compound; system; method; remark; log10 of the pseudo-first-order Eyring rate constant per bond in s⁻¹ at 80 °C in pure water; log10 of the pseudo-first-order Eyring rate constant per bond in s⁻¹ at 160 °C in pure water
aqueous cleavage of the Si-Si bond of Si(SiH3)(CH3)(OH)-SiH3 (a cluster model of silicon with carbon) by water; 3 further explicit waters, in pure water, direct path with no adduct; r2SCAN-D4/SMD//B3LYP-D4; "this method missed its lab check; the change with temperature is unreliable"; -3.8; -2.3